crystal; symmetry; system; theory; remark; result
CaMgSc4In6; C2/m; -; PET-OMAD-S (machine-learned potential); -; "Hill shear modulus 32.30 GPa; Young's modulus (Voigt–Reuss–Hill average) 81.60 GPa; ω_max(Γ) of the simulation cell 243.1 cm^-1; energy relative to the composition-weighted average of MgSc₂In₃ and CaSc₂In₃ in their Cmmm forms 13.70 meV per atom; Poisson's ratio ν_H in the Hill approximation 0.263; polycrystalline longitudinal sound velocity 4.195 km s⁻¹"
AuY₂O₂; I4/mmm; -; DFT-r2SCAN; -; wavenumber of the lowest-lying optical phonon at the Brillouin zone centre (negative if imaginary) 51.31 cm^-1
CoRhCaP₂; I4̄m2; -; DFT-PBEsol; -; "density of states N(E) averaged over approximately E_F ± 0.2 eV 0.625 states/eV per atom; spin polarization near the Fermi level 13.17 %; maximum spin magnetic moment on a single atom 0.451 μ_B"
Ca₂Sr₄P₃At₃; C2/m; -; r2SCAN+D3(BJ); doubtful: it includes the strain energy of another functional's geometry; energy relative to the composition-weighted average of Sr₂PAt and Ca₂PAt in their R3̄m forms 6.337 meV per atom
CaSc2HfO6; R-3; -; MACE-MPA-0 (machine-learned potential); -; wavenumber of the lowest-lying optical phonon at the Brillouin zone centre (negative if imaginary) 120.7 cm^-1
strontium dichloride (SrCl₂); P4₂/mnm; -; DFT-PBEsol; without LO-TO splitting; highest-frequency Γ mode without LO–TO splitting 231 cm^-1
YScCu2Ge2; P3m1; -; SCAN; doubtful: it includes the strain energy of another functional's geometry; ΔH_f -0.78 eV per atom
SnPdRhHf; F4̄3m; -; DFT (LDA); -; wavenumber of the lowest-lying optical phonon at the Brillouin zone centre (negative if imaginary) 65.07 cm^-1
SiGeN2; Pmn21; -; DFT-r2SCAN; -; computed band gap 1.78 eV
Cu₄AlRh; P4/mmm; -; BEEF-vdW; -; ΔH_f -0.07 eV per atom
Cu₃Si₂; R3̄m; applied [0001]–[11̄00] shear of +1.12%; DFT-PBEsol; -; "density of states N(E) averaged over approximately E_F ± 0.2 eV 0.268 states/eV per atom; strain energy per atom 0.313 meV per atom; shear stress τ 0.734 GPa"
Pb₂SrBaO₆; Imm2; -; DFT-r2SCAN; -; computed direct gap E_g,dir 0.492 eV
Al₆P₂AsSb₃; P3m1; (112̄0) plane strained biaxially by -3%; PET-OMAD-S (machine-learned potential); without LO-TO splitting; highest-frequency Γ mode without LO–TO splitting 437 cm^-1
CaGe₄O₉; C2; -; rigid-ion Morse (force field); -; atomic volume 12.8 A^3/atom
AlGa₂InSb₄; I4̄; -; r2SCAN0; -; computed direct gap E_g,dir 1.716 eV
Sn₂Cs₂Br₄ClI; Amm2; -; DFT-HSE06; -; "density ρ 3.984 g/cm³; mean nearest-neighbor separation 3.026 Å; a-axis length 5.910 Å; b-axis lattice constant 11.79 Å; lattice parameter c 11.79 Å; mean nearest-neighbour (NN) separation for chlorine 2.793 Å"
GaKSbH; R3m; -; DFT-r2SCAN; -; ε_s 10.6
Sc8S5O7; C2; -; BEEF-vdW; doubtful: it includes the strain energy of another functional's geometry; ΔH_f -2.78 eV per atom
LiNaCsF₃; I4mm; -; r2SCAN+D3(BJ)-ATM; -; ε_s 16.7
BiSbOS₂; P4/nmm; -; MACE-MPA-0+D3(BJ) (machine-learned potential); -; ΔH_f -0.82 eV per atom
Ca₄PBr₅; C2/m; -; PET-OMat-S (machine-learned potential); -; "Hill shear modulus 13.46 GPa; Young's modulus (Voigt–Reuss–Hill average) 33.25 GPa; Poisson's ratio ν_H in the Hill approximation 0.235; polycrystalline longitudinal sound velocity 3.538 km s⁻¹; isotropic aggregate V_S 2.082 km s⁻¹; Debye temperature from elastic wave velocities 217.3 K"
Hf2Nb3V3S12; P1; -; r2SCAN-L; -; directionally averaged hole effective mass (harmonic mean) 4.622 m_0
ZnMg₂STe₂; Imm2; -; DFT-PBEsol; -; CBM effective mass 0.18 m_0
InAu₂; I4/mmm; -; DFT-r2SCAN; -; Debye temperature from elastic wave velocities 119.0 K
TiNbGe; P6̄2m; -; DFT-PBEsol; -; wavenumber of the lowest-lying optical phonon at the Brillouin zone centre (negative if imaginary) 121.1 cm^-1
Sc₃SbTe₂; Immm; -; PET-OMAD-S (machine-learned potential); -; ΔH_f -1.17 eV per atom
RbSbO2; C2/c; -; MACE-MPA-0 (machine-learned potential); -; atomic volume 22.3 A^3/atom
AlLaSeS; Pm; -; TPSS; -; CBM effective mass 0.38 m_0
AlCo₄Nb; F4̄3m; -; PET-OMat-S (machine-learned potential); -; ΔH_f -0.24 eV per atom
Zr4C2TeSe; P-6m2; -; DFT-PBEsol; -; ΔH_f -1.17 eV per atom
Ni₃Ti₄; P6/mmm; -; EAM (force field); without LO-TO splitting; highest-frequency Γ mode without LO–TO splitting 446 cm^-1
InAlGaB₂N₅; Cm; -; DFT-r2SCAN; -; CBM effective mass 0.37 m_0